Computed values

Compound, Symmetry, Case, experiment, Functional, Remark, ΔE_f [eV/atom]
1T-PdSe2, -, -, -, optB88-vdW, doubtful: it includes the strain energy of another functional's geometry, -0.27
Bi2GeSe2Te2, -, two-dimensional structure, -, rev-vdW-DF2, -, -0.19
rutile HfO2, "P42/mnm, No. 136", -, HfO2 (phase not stated): formation enthalpy = -1118 kJ/mol (298 K), LAK, doubtful: it includes the strain energy of another functional's geometry, -3.94
C2SiTi, "P3m1, No. 156", -, -, r2SCAN, -, -0.27
ScNbO4, P21/c, -, -, PBE, doubtful: it includes the strain energy of another functional's geometry, -2.99
ordered SnS0.8Se0.2, "C2/m, No. 12", -, -, PBE, -, -0.41
ClNNaTi, "R3m, No. 160", -, -, PBE, doubtful: it includes the strain energy of another functional's geometry, -1.16
LuO6Sc2Y, "P3m1, No. 156", -, -, r²SCAN+rVV10, doubtful: it includes the strain energy of another functional's geometry, -3.90
Al4FeHgSe8, "F-43m, No. 216", -, -, PBE, -, -0.65
ordered Cd0.5Zn0.5P2, "F222, No. 22", -, -, PBE, -, -0.16
Al5As5Ga2Sb2, "R3m, No. 160", -, -, LDA, -, -0.36
CGa2NTi4, "P-3m1, No. 164", -, -, PBEsol, -, -1.09
Co2O8WZr, "Amm2, No. 38", -, -, PBE, not the ground state, -1.70
AuAl, Cmmm, -, AuAl (β): formation enthalpy = -77.4 kJ/mol, PBEsol, -, -0.32
AlNW2, "P63/mmc, No. 194", -, -, PBEsol+SOC, doubtful: it includes the strain energy of another functional's geometry, -0.10
HfW2Ti5C8, C2/m, -, -, PET-OMat-S (machine-learned potential), -, -0.68
As2STe2, "R3m, No. 160", -, -, rev-vdW-DF2, -, -0.09
ordered ScCI0.5Br0.5, -, two-dimensional structure, -, PBEsol, doubtful: it includes the strain energy of another functional's geometry, -0.99
AlAsO4, P-421m, -, AlAsO4 (P3121): formation enthalpy = -1431.1 kJ/mol (298.15 K), r2SCAN, doubtful: it includes the strain energy of another functional's geometry, -2.09
CaMg4Yb, P-6m2, -, -, PBEsol, -, -0.10
Ba2BiSbO6, R-3, -, -, PBEsol, -, -2.14
CdI4Sn, -, two-dimensional structure, -, SCAN, doubtful: it includes the strain energy of another functional's geometry, -0.72
Cr3Si, "Fm-3m, No. 225", -, Cr3Si (Pm-3n): formation enthalpy = -30 kcal/mol (298 K), PBEsol, -, -0.20
MgO2, "Pa-3, No. 205", -, formation enthalpy = -148.9 kcal/mol (298 K), revTPSS, doubtful: it includes the strain energy of another functional's geometry, -1.76